DFT results

At the PBEsol level, an isolated sheet of CuCl₂ (biaxial in-plane strain ε = +0.5%) (remark: doubtful) shows an E_vac − EF of 6.4 eV.
At the PBEsol level, an isolated sheet of NbMoTe₄ (biaxial in-plane strain ε = +1%) shows an E_vac − EF of 5.1 eV.
At the PBE level, a sheet of TiPtS2Te2 (remark: doubtful) shows an E_vac − EF of 4.4 eV.
At the PBEsol level, an isolated sheet of TaS₂ shows an E_vac − EF of 6.0 eV.
At the PBE level, a sheet of Ga3Sb2N shows an E_vac − EF of 4.6 eV.
At the PBEsol level, an isolated sheet of NbWTe₄ (uniaxial ε = +3% along the shortest lattice translation) shows an E_vac − EF of 5.1 eV.
At the LAK level, an isolated sheet of ZrTe₅ shows an E_vac − EF of 4.3 eV.
At the LDA level, an isolated sheet of Hf₄TiSe₁₀ (remark: doubtful) shows an E_vac − EF of 5.5 eV.
At the PBE level, an isolated sheet of TaNbS₂Te₂ (remark: doubtful) shows an E_vac − EF of 4.8 eV.
At the r2SCAN+rVV10+SOC level, an isolated sheet of ZrSnSe₃Te (biaxial in-plane strain ε = -1.5%) (remark: doubtful) shows an E_vac − EF of 5.4 eV.
According to r2SCAN+SOC, an isolated sheet of MoReS₄ (biaxial in-plane strain ε = +3%) has an E_vac − EF of 4.6 eV.
At the r²SCAN level, an isolated sheet of VSn₂S₆ (biaxial in-plane strain ε = +2%) shows an E_vac − EF of 6.4 eV.